| compound | space group | theory | remark | alloy formation enthalpy from the P4/mmm parent compounds SrBaTi₂O₆ and PbBaTi₂O₆ [meV atom⁻¹] |
|---|---|---|---|---|
| SrPbBa₂Ti₄O₁₂ | #139 | PBE+U | doubtful: it includes the strain energy of another functional's geometry | -0.097 |